[r2SCAN+U, at the ground state's structure] K2GeF6 (space group P63mc): estimated depth of Eu²⁺'s 5d level below the conduction band = -0.06 eV
[r2SCAN+U, at the ground state's structure] BBa3O3P (space group P6_3/mmc, no. 194): estimated depth of Eu²⁺'s 5d level below the conduction band = 0.16 eV
[r2SCAN+U, at the ground state's structure] P4Rb6S16Sr3 (space group I-4c2, no. 120): estimated depth of Eu²⁺'s 5d level below the conduction band = 1.13 eV
[r2SCAN+U, at the ground state's structure] KNaO3Si (space group P2_1, no. 4): estimated depth of Eu²⁺'s 5d level below the conduction band = 0.06 eV
[r2SCAN+U, at the ground state's structure] cubic K2SiF6 (space group Fm-3m): estimated depth of Eu²⁺'s 5d level below the conduction band = 0.86 eV
[r2SCAN+U, at the ground state's structure] fluorite-type barium bromide (space group Fm-3m, no. 225): estimated depth of Eu²⁺'s 5d level below the conduction band = 1.30 eV
[r2SCAN+U, at the ground state's structure] Ba2Br6Sr (space group Immm, no. 71): estimated depth of Eu²⁺'s 5d level below the conduction band = 1.18 eV
[r2SCAN+U, at the ground state's structure] BaI3Na (space group R-3, no. 148): estimated depth of Eu²⁺'s 5d level below the conduction band = 1.11 eV
[r2SCAN+U, at the ground state's structure] BaCaS4Si (space group Pnma, no. 62): estimated depth of Eu²⁺'s 5d level below the conduction band = 0.77 eV
[r2SCAN+U, at the ground state's structure] calcium silicon nitride (CaSiN2) (space group P2_12_12_1, no. 19): estimated depth of Eu²⁺'s 5d level below the conduction band = 1.18 eV
[r2SCAN+U, at the ground state's structure] B3Ba4N6Na (space group Im-3m, no. 229): estimated depth of Eu²⁺'s 5d level below the conduction band = 0.22 eV
[r2SCAN+U, at the ground state's structure] Ca5N6Si2 (space group C2/c, no. 15): estimated depth of Eu²⁺'s 5d level below the conduction band = 0.59 eV